First-principles data

Crystal & System & Theory & Remark & ¹⁷O QCC (C_Q) [MHz] \\
\hline
amorphous phase of InGaZnO$_{4}$ (3 K/ps quench) & O atom (bonded to 1 In, 2 Ga and 1 Zn; 3.37 Å from the defect) at an O vacancy holding one H (charge -1; as H on metal; the missing O was bonded to 2 In and 1 Zn; nearest metals Zn at 1.4 Å, Ga at 1.5 Å, In at 2.4 Å, Zn at 2.9 Å and Zn at 3.5 Å) & LAK on r2SCAN geometries & such values missed their lab check; a learned potential made the glass; metals trap two of the electrons, and in HSE06 such forms are almost never as stable as charge +1 & -2.02 \\